α-cristobalite SiO2(101) with 4.9 single silanols per nm², band of the bend of CH bonded to two C and Hf (mixed with the C-C stretch of CH bonded to two C and Hf; skeletal bend at Hf bonded to six C and two O; the 4th highest in wavenumber of 7 such; one mode per cell) at the reacting site after the step O-H* + Hf(MeCp)2Me(OMe) → O-Hf(MeCp)Me(OMe)* + MeCpH, 1.6 nm² cell by DFT-PBEsol (remark: not checked against measurements; the product may have lower forms; rough, from few k-points) -> in-plane IR intensity per cell (x + y) 0.1 km/mol